Calculated properties

With r2SCAN+rVV10, we obtain for Li2BaSiS4 (I-42m) a mass per unit volume of 2.94 g/cm^3, a decomposition energy ΔEd (compound minus competing phases) of -13 meV atom⁻¹ and a cohesive energy (E_coh) of 4.43 eV/atom.
With r²SCAN, we obtain for TaCo4Ga3(101) surface (I4/mmm) a workfunction of 4.74 eV.
Calculations on Sc3Ge7 (Cmmm) with r²SCAN yield a r2SCAN pairing gap variation over the Fermi surface, with spin-orbit correction if any of 61 %, a defect-free London length λL calculated with r2SCAN, including the spin-orbit correction if any of 52 nm, a ξ0 (clean limit, r2SCAN + any SOC correction) of 455 nm, a r2SCAN λ⟨ω²⟩ with spin-orbit correction where applied of 169 meV² and an Allen–Dynes logarithmic average frequency of 15.0 meV.
Calculations on Lu3SbO7 (Cmcm) with Boltzmann equation in r2SCAN yield a mean fractional phonon linewidth at room temperature from r²SCAN Boltzmann transport calculations of 17.16 %.
Calculations on Sr4MnTi3O12 (R-3m) with r2SCAN+U yield a maximum local magnetic moment of 2.56 μ_B, a magnetization of 0.00 T and an E(lowest non-FM order) − E(FM) of -9 meV per magnetic atom.
With GGA-PBEsol, we obtain for BaSn2Bi (Cm) a magnetic moment per atom of 0.00 μB per atom.
With ensemble Monte Carlo (on r2SCAN's valleys corrected by HSE06), we obtain for monoclinic ZrO2 (remark: still rising where the simulation ends) an electron peak velocity v_peak at 600 K of 0.659 10⁷ cm/s.
With the Wannier-Mott model (on r2SCAN's masses and permittivity), we obtain for GeSb2O5 (Pnma) an Eb (Wannier-Mott) of 0.274 eV and an effective Bohr radius of the Mott-Wannier exciton of 5.2 Å.